First-principles data

r²SCAN predicts that orthorhombic NaIrIn₃ (Cmmm) has an average Na Bader charge of 0.81 e, an average Ir Bader charge of -1.29 e and an average In Bader charge of 0.16 e.
r2SCAN+U predicts that orthorhombic Ca₃Co₂O₇ (Cmc2₁) has an average Ca Bader charge of 1.59 e, an average Co Bader charge of 1.67 e and an average O Bader charge of -1.16 e.
r²SCAN gives Ba2In3Al4Sn (P-4m2) an average Ba Bader charge of 1.24 e, an average In Bader charge of -0.99 e, an average Al Bader charge of 0.39 e and an average Sn Bader charge of -1.06 e.
r²SCAN predicts that tetragonal Ni₈In₂Bi (P4/mmm) has an average Ni Bader charge of -0.15 e, an average In Bader charge of 0.54 e and an average Bi Bader charge of 0.15 e.
r2SCAN+U gives orthorhombic CaBiCrO₅ (Pbca) an average Ca Bader charge of 1.64 e, an average Bi Bader charge of 1.94 e, an average Cr Bader charge of 2.11 e and an average O Bader charge of -1.14 e.
r²SCAN gives orthorhombic Gd₂NF₃ (Ibam) an average Gd Bader charge of 2.11 e, an average N Bader charge of -1.75 e and an average F Bader charge of -0.82 e.
r2SCAN+rVV10 gives rhombohedral Na₃Tl₃CaCl₈ (R3̄m) an average Na Bader charge of 0.88 e, an average Tl Bader charge of 0.73 e, an average Ca Bader charge of 1.59 e and an average Cl Bader charge of -0.80 e.
r²SCAN gives hexagonal Zr₂V₃Ru (P6₃/mmc) an average Zr Bader charge of 1.20 e, an average V Bader charge of -0.06 e and an average Ru Bader charge of -2.23 e.
r2SCAN+rVV10 gives NaMnPaSe4 (Imma) an average Na Bader charge of 0.84 e, an average Mn Bader charge of 1.19 e, an average Pa Bader charge of 2.17 e and an average Se Bader charge of -1.05 e.
r²SCAN gives Ba2AuZn4Ga3 (P-4m2) an average Ba Bader charge of 1.24 e, an average Au Bader charge of -0.84 e, an average Zn Bader charge of -0.11 e and an average Ga Bader charge of -0.39 e.
r2SCAN+rVV10 predicts that FrPbI2Br (P4/mmm) has an average Fr Bader charge of 0.88 e, an average Pb Bader charge of 1.07 e, an average I Bader charge of -0.63 e and an average Br Bader charge of -0.69 e.
r²SCAN predicts that orthorhombic K₂HI₂O₆Cl (Pca2₁) has an average K Bader charge of 0.88 e, an average H Bader charge of 0.65 e, an average I Bader charge of 2.64 e, an average Cl Bader charge of -0.74 e and an average O Bader charge of -1.16 e.
r2SCAN+U gives Na3Sr2MoO6 (C2/m) an average Na Bader charge of 0.87 e, an average Sr Bader charge of 1.55 e, an average Mo Bader charge of 2.58 e and an average O Bader charge of -1.38 e.
r2SCAN+rVV10 predicts that TiMo2Se2S4 (P3m1) has an average Ti Bader charge of 1.58 e, an average Mo Bader charge of 1.34 e, an average Se Bader charge of -0.79 e and an average S Bader charge of -0.67 e.
r²SCAN gives tetragonal ordered CaIn₀.₈Al₀.₂ (P4/mmm) an average Ca Bader charge of 1.30 e, an average In Bader charge of -1.30 e and an average Al Bader charge of -1.30 e.
r²SCAN predicts that tetragonal Y₄PSe₃ (I4/mmm) has an average Y Bader charge of 1.73 e, an average P Bader charge of -2.13 e and an average Se Bader charge of -1.60 e.